Simulation summary

Within PET-OMat-S (machine-learned potential), monoclinic ZnGa2Se3Te (space group C2) is found to have an elastic Debye temperature θ_D of 233.3 K. orthorhombic CaPtP (110) (space group Pmc21) (3.8 Å film) was studied in r2SCAN+D3(BJ), where its surface energy σ equals 1.32 J/m^2. orthorhombic Ag2ClBr (010) (space group Fmm2) (11.8 Å film) was studied in MGGAC, where its ionization potential (IP) equals 6.55 eV. Within TASK, a (001)-oriented slab of GaBr2 (about 10 Å thick) is found to have a theoretical band gap of 4.19 eV. tetragonal LaTiAlGe2 (100) (space group I-4m2) (8.1 Å film) was studied in HSE06 (remark: doubtful: this k-mesh is coarse for a metal), where its vacuum work function equals 3.76 eV. A neutral interstitial H atom in orthorhombic Na2AgP (space group Cmcm) (32-atom cell, from the pure elements) was studied in PBEsol, where its E_f equals 0.66 eV. Within HISS, a neutral interstitial C atom in monoclinic BaSr2Mg (space group C2/m) (32-atom cell) is found to have a D(E) averaged from about 0.4 eV below to about 0.4 eV above E_F of 0.947 states/eV per atom. A neutral missing Ag atom in orthorhombic YAgS2 (space group Pnma) (32-atom cell, from the pure elements) was studied in PBEsol, where its E_f equals 1.10 eV.